Task: estimate the DFT (PBEsol) result for the (010) surface plane of orthorhombic Rb<sub>2</sub>PdO<sub>2</sub> (Cmc2<sub>1</sub>, #36) (16.8 Å film).
Answer: surface formation energy 0.57 J m⁻²

Q: What does r2SCAN+D3(BJ) give for an isolated sheet of triclinic Sb<sub>2</sub>SeTe<sub>2</sub> (P-1, #2) (2 layers)?
A: The energy of cleavage is 0.31 J m⁻².

Task: estimate the BEEF-vdW result for a neutral Fe-on-Cu antisite in Ba3Cu2Fe2O5Se2 (I4/mmm) (28-atom cell) (remark: not the ground state).
Answer: electronic density of states near the Fermi level (within about 0.4 eV) 0.395 states/eV per atom, DOS spin polarization near E<sub>F</sub> -54.64 %, net spin magnetisation per cell 20.03 μ_B and maximum local spin moment 3.373 μ_B

Q: What does N12 give for the (100) surface plane of tetragonal SrAuZnSi<sub>2</sub> (I-4m2, #119) (6.4 Å film)?
A: The workfunction is 3.49 eV.